We ran hybrid DFT (HSE06) on monoclinic ferric niobate (P2/c) and found that its net spin moment is 0.8 μB/atom.
We ran hybrid DFT (HSE06) on Mn3Sn2 (Pnma) (biaxially strained by -0.75% in the (001) plane) and found that its net spin moment is 2.5 μB/atom.